Calculated properties

Q: What does PBEsol give for a (010) slab of Mo$_{2}$TaTi in Imm2, #44 (8.9 Å film)?
A: The surface formation energy is 2.71 J m⁻².

Q: What does PBE give for a (10$\bar{1}$0) slab of ordered Na$_{0.75}$Li$_{0.25}$I in R$\bar{3}$m, #166 (5.2 Å film)?
A: The surface formation energy is 0.15 J m⁻².

Q: What does WC give for the (110) surface of Ba2Te3 in I41md (4.7 Å film) (remark: doubtful)?
A: The surface formation energy is 0.41 J m⁻².

Q: What does MS2 give for a (11$\bar{2}$0) slab of Al$_{4}$CoRu in R$\bar{3}$m, #166 (8.1 Å film) (remark: doubtful: it includes the strain energy of another functional's geometry)?
A: The surface formation energy is 1.70 J m⁻².

Task: estimate the PBEsol result for a (110) slab of AuRbO in I4/mmm, #139 (7.0 Å film).
Answer: surface formation energy 0.20 J m⁻²

Q: What does PBEsol give for a (001) slab of zinc antimonate (ZnSb$_{2}$O$_{6}$) in P4$_{2}$/mnm, #136 (9.3 Å film)?
A: The surface formation energy is 2.04 J m⁻².

Q: What does r2SCAN give for a (110) slab of chalcopyrite silver indium selenide (13.1 Å film)?
A: The surface formation energy is 0.35 J m⁻².

Q: What does PET-MAD-S 1.6 (machine-learned potential) give for a (010) slab of PdWSi in Pnma, #62 (7.3 Å film)?
A: The surface formation energy is 2.22 J m⁻².

Q: What does r2SCAN give for a (11$\bar{2}$0) slab of ordered W$_{0.5}$Mo$_{0.5}$N in P3m1, #156 (8.7 Å film) (remark: doubtful: it includes the strain energy of another functional's geometry)?
A: The surface formation energy is 1.25 J m⁻².

Task: estimate the EAM (force field) result for the (11-20) surface of CoAg in R-3m (4.0 Å film).
Answer: surface formation energy 1.43 J m⁻²

Task: estimate the PBE result for a (111) slab of L12 Pd$_{3}$Ti (8.9 Å film) (remark: doubtful: it includes the strain energy of another functional's geometry).
Answer: surface formation energy 1.60 J m⁻²

Q: What does PET-OMat-S (machine-learned potential) give for the (110) surface of PbBi in P4/mmm (7.5 Å film)?
A: The surface formation energy is 0.28 J m⁻².